Simulation summary

hydrogen-covered germanium (001) 2×1 surface, reaction SiHSiH3(g) + H* → SiH2(SiH3)* (insertion in a surface bond) at a surface Sn atom next to Ge, lateral cell area of 2.56 nm²
functional: r2SCAN+rVV10
r(Si-Sn), bond formed, in the product geometry: 2.57 Å
r(Si-H), bond formed, in the product geometry: 1.49 Å